1. Sb4S3Se3 in P21/m: r²SCAN+D3(BJ) lattice constant a 11.35 Å, lattice constant b 3.910 Å, lattice constant c 11.75 Å, density 5.223 g/cm³, mean distance to the nearest neighbour 2.564 Å, β of the conventional cell 90.77 °
2. ordered Zr₀.₅Ti₀.₅O₂(100) slab in Pmn2₁, No. 31, 7.8 Å thick layer: GGA-PBE ionization energy 7.3 eV
3. Ta₆C₂N in P312, No. 149, neutral C monovacancy (VC) (site 2 of 2), 27 atoms per supercell, pure elements as reference: GGA-PBEsol formation energy 2.5 eV
4. InAlN2 in Pna21, (010) surface, 13.3 Å film: GGA-PBEsol calculated smallest direct gap 1.317 eV; vs expt.: Al0.5In0.5N (alloy, wurtzite, P63mc): optical gap = 2.56 eV (film, sputtered on sapphire, degenerate n-type 10^20-10^21 cm-3, Burstein-Moss shifted)